Simulation summary

Sn2Os2Ho (space group I4/mmm) by DFT-PBEsol → unit-cell parameter a 4.400 angstrom, cell parameter along the c axis 10.89 angstrom, mass density 12.33 g cm⁻³, average nearest-neighbor distance ⟨d_NN⟩ 2.746 angstrom, minimum distance from Sn to its nearest neighbors 2.582 angstrom, d_max from Sn to its first coordination shell 2.742 angstrom
In2Ga3N5 (space group C2) by DFT-PBEsol → harmonic average of the effective mass of holes over crystal directions 0.200 m_0
SnGe3Si2N8 (space group Pm), +1% biaxial strain in the (010) plane, other dimensions held by DFT-PBE → strain energy E_s 3.020 meV atom⁻¹, half-trace of the in-plane stress tensor (compression negative) 4.020 GPa
Sn4S7Se (space group R3m) by PW91 (remark: doubtful) → harmonic average of the effective mass of holes over crystal directions 0.822 m_0